Compound	System	Method	Remark	Adsorption energy (negative if bound) [eV]
NH adsorbate on the (101) surface of α-cristobalite SiO2 bearing 2.4 Me3SiO– and 2.4 OH groups per nm²	molecular adsorption, coverage 0.61 nm⁻²	r2SCAN+rVV10	not checked against measurements; one of several forms of this termination; at best metastable, as a reacted form is lower in r2SCAN+rVV10	-0.44
tricarbonyl(1,3-cyclohexadiene)ruthenium adsorbed on Si(100)-(2×1), with one OH and one H on each dimer, and every OH on the same side of the row	molecular adsorption, coverage 0.85 nm⁻²	HSE06-D3//r2SCAN+rVV10	not checked against measurements	-0.70